Simulation summary

| crystal | symmetry | system | method | remark | result |
|---|---|---|---|---|---|
| Hg3ZnSe4 | I-42m | - | the study of doping limits (r2SCAN+rVV10, against HSE06's band edges) | - | CBM energy minus n-type Fermi-level pinning energy -0.75 eV; p-type dopability limit above the valence band edge -0.24 eV |
| rhombohedral Hf1 Si6 Te8 | R-3 | - | r2SCAN+rVV10 | - | mass per unit volume 5.00 g/cm³; E_hull (compound itself excluded from the hull) 257 meV/atom; cohesive energy (E_coh) 3.71 eV per atom |
| orthorhombic Ba2 N8 Si5 | Pmn21 | Li_i defect | a hydrogen-like model (on r2SCAN's band mass) | a hydrogen-like estimate | donor level below the CBM 0.19 eV; deepest defect transition level, from the nearer of the VBM and CBM 0.19 eV |
| AgZn3GaS5 | P1 | (012) surface | DFT (r2SCAN) | - | surface energy 0.46 J m-2 |
| Co | Fm-3m | interstitial S | DFT (r2SCAN) | - | S binding energy (one added atom) -2.91 eV; ΔV on adding one S atom 16.5 Å³; total magnetic moment of the cell with one extra S atom relative to the pristine cell -2.39 μ_B |
| (110)-oriented monoclinic C2 O1 Zr8 surface | C2/m | - | DFT (r2SCAN) | - | vacuum work function 3.33 eV |
| ThAg2Cd | Fm-3m | (211) surface | DFT (r2SCAN) | - | vacuum work function 3.52 eV |
| BiGeTe3 | P-31m | - | DFT (r2SCAN) | - | theoretical E_g 0.73 eV |